First-principles data

N12 run on cubic intermetallic Ti2Ni [Fd-3m], lutetium on the titanium site (14-fold site), 1 in 16 (remark: doubtful: it includes the strain energy of another functional's geometry) finished: substitution energy E_sub = 0.4 eV
PBEsol run on chalcopyrite AIS, germanium on the indium site, 1 in 8 finished: substitution energy E_sub = 1.3 eV
HSE06 run on Ti3Hf2C2N3 [R-3m], W substituting for Hf, 1 in 8 finished: substitution energy E_sub = 2.8 eV
rMS-RPBEl run on orthorhombic titanium niobium silicide (Ti2NbSi6) [C222], bismuth on the silicon site (14-fold site), 1 in 24 (remark: doubtful: it includes the strain energy of another functional's geometry) finished: substitution energy E_sub = 2.1 eV
PET-MAD-S 1.6 (machine-learned potential) run on YTaGe [P4/nmm], In substituting for Ge, 1 in 8 finished: substitution energy E_sub = 1.3 eV
PBEsol run on LaPtAs [P63/mmc], Al substituting for Pt, 1 in 8 finished: substitution energy E_sub = 1.8 eV
mBEEF run on tetragonal intermetallic TiTaSn4 [I4/mcm], zirconium on the tantalum site, 1 in 4 (remark: doubtful: it includes the strain energy of another functional's geometry) finished: substitution energy E_sub = -0.5 eV
PBEsol run on cubic intermetallic ScNi4Cd [F-43m], cobalt on the nickel site, 1 in 16 finished: substitution energy E_sub = 0.5 eV